Simulation summary

GdCo2B2C (I4/mmm) was studied in DFT (r2SCAN), where its bulk modulus B equals 185 GPa.
TbSc4S5 (P63/mmc) was studied in DFT (r2SCAN), where its bulk modulus B equals 104 GPa.